DFT results

| crystal | system | method | remark | log10 of the net rate per site in s⁻¹, ignoring competing reactions (150 °C) | log10 of the net rate per site in s⁻¹, ignoring competing reactions (250 °C) | log10 of the net rate per site in s⁻¹, ignoring competing reactions (350 °C) |
|---|---|---|---|---|---|---|
| clean (110) facet of W | reaction Hf(NMe2)4 → Hf(NMe2)3* + NMe2* (Hf(NMe2)4 = tetrakis(dimethylamido)hafnium) at a full inhibitor layer of 1,3-dimethylimidazol-2-ylidene (bound by IMe → C5H7N2* + ½ H2; 3.4 per nm²), 10 Pa gas pressure, 1.48 nm² cell | transition-state theory on r²SCAN+rVV10 | not checked against measurements; the product can fall back, so it assumes a further step that takes 1 s; with estimated vibrations | -38.3 | -34.8 | -32.3 |